Simulation summary

When NiBa₂Si₃ (space group #69) is calculated with r²SCAN, the absorption cross section per particle volume (C_abs/V) for a small sphere immersed in water, 400 to 700 nm is 16 μm²/μm³ and the absorption cross section per particle volume (C_abs/V) for a small sphere immersed in water, 700 to 1350 nm is 9.2 μm²/μm³.
When ZnAu₃Ag₄ (space group #12) is calculated with r²SCAN, the absorption cross section per particle volume (C_abs/V) for a small sphere immersed in water, 400 to 700 nm is 33 μm²/μm³ and the absorption cross section per particle volume (C_abs/V) for a small sphere immersed in water, 700 to 1350 nm is 1.4 μm²/μm³.
When Ga₂InNi₃ (space group #191) is calculated with r²SCAN, the absorption cross section per particle volume (C_abs/V) for a small sphere immersed in water, 400 to 700 nm is 23 μm²/μm³ and the absorption cross section per particle volume (C_abs/V) for a small sphere immersed in water, 700 to 1350 nm is 3.5 μm²/μm³.
When SnGaHf₄C₂ (space group #187) is calculated with r²SCAN, the absorption cross section per particle volume (C_abs/V) for a small sphere immersed in water, 400 to 700 nm is 15 μm²/μm³ and the absorption cross section per particle volume (C_abs/V) for a small sphere immersed in water, 700 to 1350 nm is 5.3 μm²/μm³.
When InVTi₂ (space group #123) is calculated with r²SCAN, the absorption cross section per particle volume (C_abs/V) for a small sphere immersed in water, 400 to 700 nm is 10 μm²/μm³ and the absorption cross section per particle volume (C_abs/V) for a small sphere immersed in water, 700 to 1350 nm is 4.7 μm²/μm³.
We ran r²SCAN on Sn₂Pd₄Ti₃ (space group #164) and found that its absorption cross section per particle volume (C_abs/V) for a small sphere immersed in water, 400 to 700 nm is 13 μm²/μm³ and its absorption cross section per particle volume (C_abs/V) for a small sphere immersed in water, 700 to 1350 nm is 4.7 μm²/μm³.
We ran r²SCAN on Cu₂ScLaGe₂ (space group #164) and found that its absorption cross section per particle volume (C_abs/V) for a small sphere immersed in water, 400 to 700 nm is 15 μm²/μm³ and its absorption cross section per particle volume (C_abs/V) for a small sphere immersed in water, 700 to 1350 nm is 5.7 μm²/μm³.
We ran r²SCAN on Zn₂AuMn (space group #139) and found that its absorption cross section per particle volume (C_abs/V) for a small sphere immersed in water, 400 to 700 nm is 21 μm²/μm³ and its absorption cross section per particle volume (C_abs/V) for a small sphere immersed in water, 700 to 1350 nm is 6.3 μm²/μm³.
We ran r2SCAN+rVV10 on GaIrBa₂ (space group #160) and found that its absorption cross section per particle volume (C_abs/V) for a small sphere immersed in water, 400 to 700 nm is 24 μm²/μm³ and its absorption cross section per particle volume (C_abs/V) for a small sphere immersed in water, 700 to 1350 nm is 8.3 μm²/μm³.
We ran r²SCAN on Hf2NbGe (space group P4/mmm) and found that its absorption cross section per particle volume (C_abs/V) for a small sphere immersed in water, 400 to 700 nm is 12 μm²/μm³ and its absorption cross section per particle volume (C_abs/V) for a small sphere immersed in water, 700 to 1350 nm is 5.0 μm²/μm³.
We ran r²SCAN on Ru2MoGa (space group P4/mmm) and found that its absorption cross section per particle volume (C_abs/V) for a small sphere immersed in water, 400 to 700 nm is 8.3 μm²/μm³ and its absorption cross section per particle volume (C_abs/V) for a small sphere immersed in water, 700 to 1350 nm is 3.7 μm²/μm³.
We ran r²SCAN on Ir₂RuY₄ (space group #166) and found that its absorption cross section per particle volume (C_abs/V) for a small sphere immersed in water, 400 to 700 nm is 20 μm²/μm³ and its absorption cross section per particle volume (C_abs/V) for a small sphere immersed in water, 700 to 1350 nm is 5.9 μm²/μm³.
We ran r²SCAN on CuPtPdMg (space group #47) and found that its absorption cross section per particle volume (C_abs/V) for a small sphere immersed in water, 400 to 700 nm is 17 μm²/μm³ and its absorption cross section per particle volume (C_abs/V) for a small sphere immersed in water, 700 to 1350 nm is 6.4 μm²/μm³.
We ran r²SCAN on In₅MoZr₆ (space group #10) and found that its absorption cross section per particle volume (C_abs/V) for a small sphere immersed in water, 400 to 700 nm is 13 μm²/μm³ and its absorption cross section per particle volume (C_abs/V) for a small sphere immersed in water, 700 to 1350 nm is 4.9 μm²/μm³.
When Ti4CP2N (space group P-3m1) is calculated with r²SCAN, the absorption cross section per particle volume (C_abs/V) for a small sphere immersed in water, 400 to 700 nm is 13 μm²/μm³ and the absorption cross section per particle volume (C_abs/V) for a small sphere immersed in water, 700 to 1350 nm is 5.5 μm²/μm³.
When Ti₃ZrAs₄ (space group #156) is calculated with r²SCAN, the absorption cross section per particle volume (C_abs/V) for a small sphere immersed in water, 400 to 700 nm is 15 μm²/μm³ and the absorption cross section per particle volume (C_abs/V) for a small sphere immersed in water, 700 to 1350 nm is 5.6 μm²/μm³.